Q: What does DFT (PBEsol) give for triclinic Hf2ZrTiO8 (hafnium zirconium titanium oxide) (space group No. 1)?
A: The average distance between Zr and its 7 nearest neighbours is 2.137 angstrom.

Task: estimate the DFT (r2SCAN) result for monoclinic Zr3HfSi3Ge (space group No. 6).
Answer: average distance between Zr and its 7 nearest neighbours 2.792 angstrom

Q: What does DFT (PBE) give for monoclinic ordered Zr0.5Ti0.5O2 (space group No. 11)?
A: The average distance between Zr and its 7 nearest neighbours is 2.174 angstrom.